First-principles data

We ran TM on Pt12Ag3Sn in P4/mmm and found that its density of electronic states g(E) within roughly 0.4 eV on either side of the Fermi level is 0.791 states/eV per atom.
We ran r²SCAN on trigonal C8Si7V in P3m1, trigonal and found that its density of electronic states g(E) within roughly 0.4 eV on either side of the Fermi level is 0.109 states/eV per atom, its spin polarization around the Fermi energy is 23.97 % and its largest atomic spin magnetic moment is 0.779 μ_B.
When orthorhombic Ge4Ir4Nb3 in Immm, orthorhombic is calculated with AM05, the density of electronic states g(E) within roughly 0.4 eV on either side of the Fermi level is 0.555 states/eV per atom.
When orthorhombic Co6Ir3MoNb2 in Pmmm, orthorhombic (+2.4% biaxial strain in the (001) plane) is calculated with r²SCAN, the density of electronic states g(E) within roughly 0.4 eV on either side of the Fermi level is 0.683 states/eV per atom, the spin polarization around the Fermi energy is -29.21 % and the largest atomic spin magnetic moment is 1.354 μ_B.